Calculated properties

## F at the Ir/β-Si3N4 coincidence phase boundary, (111) plane of Ir against (0001) plane of β-Si3N4, 1 solute per 1.60 nm², 25:3 surface unit cell match, twist angle 30°, Si3N4 strain 3.2% and 3.2%
r2SCAN results
remark: not checked against measurements; an idealized interface, with no sites tried inside the Si3N4; may not be fully relaxed
solute free-surface segregation energy, Ir fracture surface vs bulk Ir substitutional site (negative if favourable): -4.34 eV

## F solute at the Σ9(114)[1-10] STGB in fcc Ir, one segregated atom for every 1.25 nm² of boundary
r2SCAN results
remark: not checked against measurements; the parted cell's thin grains changed as it relaxed
free-surface segregation energy, ΔE_seg^FS, relative to substitutional solute in bulk Ir, for the lowest-energy site on either fracture surface (negative = segregation favored): -4.78 eV

## Ni at the Ir/TiN coincidence phase boundary with (111) planes facing each other and Ti-terminated TiN, 1 solute per 1.02 nm², 16:13 surface unit cell match, twist angle 13.9°, TiN strain 0.8% and 0.8%
r2SCAN results
remark: not checked against measurements; an idealized interface, with no sites tried inside the TiN; the conductor would break within itself first
solute free-surface segregation energy, Ir fracture surface vs bulk Ir substitutional site (negative if favourable): -0.27 eV